Formula & Space group & Case & Method & Remark & Result \\
\hline
Si & - & substitutional N atom complexed with a substitutional Se atom (NSi–SeSi), q = 0, S = 1/2, approximately C_3v symmetry & DD-PBE0 on HSE06 geometries & the cell is far too small for this state; sensitive to the k-mesh & net spin on all the N atoms 0.02 electrons; net spin on all the Se atoms 0.03 electrons; net spin on all the Si atoms 0.95 electrons \\
reaction Si$_{3}$H$_{8}$* + Br* → SiH$_{3}$SiH$_{2}$SiH$_{2}$* + HBr* on Si-terminated tetragonal MoSi$_{2}$(112) precovered with 6.5 Br per nm² & - & periodic surface cell of 1.24 square nanometres & RPBE//rev-vdW-DF2 & not checked against measurements; the surface itself rearranges; the layer rearranges into a higher form than its reference, and a lower one may exist; the layer has a lower arrangement that the search missed & reaction energy (each species adsorbed separately) 1.06 eV \\
cubic Ru & Fm-3m & under isotropic tensile stress & r²SCAN & run without spin, though a magnetic state lies lower at the highest stress; past the first instability in r2SCAN & hydrostatic tensile stress (at 4% mean linear strain) 29.3 GPa; hydrostatic tensile stress (at 6% mean linear strain) 37.8 GPa; hydrostatic tensile stress (at 8% mean linear strain) 43.4 GPa; hydrostatic tensile stress (at 10% mean linear strain) 46.7 GPa; hydrostatic tensile stress (at 12% mean linear strain) 48.4 GPa; hydrostatic tensile stress (at 14% mean linear strain) 48.8 GPa \\
amorphous indium-zinc oxide (1:1 In:Zn) & - & O atom (bonded to 2 In and 1 Zn; 3.76 Å from the defect) at an O vacancy (charge +2; the missing O was bonded to 2 In and 2 Zn; nearest metals In at 2.1 Å, In at 2.2 Å, Zn at 2.4 Å, Zn at 2.7 Å and Zn at 3.3 Å) & r²SCAN & such values missed their lab check; a learned potential made the glass & quadrupole coupling C_Q of ¹⁷O 5.22 MHz; field-gradient asymmetry η 0.58 \\